Computed values

Task: estimate the r2SCAN+rVV10 result for tricarbonyl(trimethylenemethane)ruthenium adsorbed on a full inhibitor layer of aniline (bound by aniline → C6H6N* + ½ H2; 3.0 per nm²), less one molecule per cell, on clean (111) surface of rhodium (A = 0.99 nm² per cell) (remark: r2SCAN+rVV10's magnetism here may be an artefact).
Answer: nearest-neighbour distance from the molecule's H to surface Rh 2.65 Å, vertical distance of the precursor's Ru above the undisturbed layer's highest heavy atom 2.9 Å and net Bader charge on the adsorbed molecule -0.05 e